Calculated properties

Calculations on CaAu2Sb [Pmmm, No. 47] with r²SCAN yield a C44 of 39.6 GPa, a C55 of 18.9 GPa and a C66 of 18.7 GPa. Calculations on RbAg2PO4 [I-42m, No. 121] with r²SCAN yield a r2SCAN E_g w/o SOC of 1.49 eV. With r2SCAN+rVV10, we obtain for C10H18O6 [P2_1/c, No. 14] a formation enthalpy of -0.47 eV/atom. Calculations on YRh2Al [Fm-3m, No. 225] with r²SCAN yield a R at λ = 450 nm of 46 %, a R at λ = 550 nm of 35 %, a R at λ = 633 nm of 51 % and a R at λ = 650 nm of 57 %. With r²SCAN, we obtain for Ce6PuCoTl2 [Fm-3m, No. 225] a DOS at E_F with SOC of 1.34 per eV per atom. Calculations on Mo4(P4O13)(PO4)(P2O7) [P-1, No. 2] with r2SCAN+U yield a d_NN(P–O) of 1.48 Å and a d_NN(Mo–O) of 1.95 Å. With r2SCAN + spin-orbit coupling, we obtain for Hf6Co7Ga16 [Fm-3m, No. 225] an orbital moment per Hf atom (M ∥ a) of -0.006 Bohr magnetons. Calculations on Pr2InGe2 [P4/mbm] with r²SCAN yield an electric field gradient V_zz at In of -9.12 ×10²¹ V/m², an In quadrupolar asymmetry parameter η_Q of 0.00, an absolute value of eQV_zz/h at the indium nucleus of 170 MHz, a highest ν_NQR(In) of 28.4 MHz, an electric field gradient V_zz at Ge of -10.8 ×10²¹ V/m² and a Ge quadrupolar asymmetry parameter η_Q of 0.07.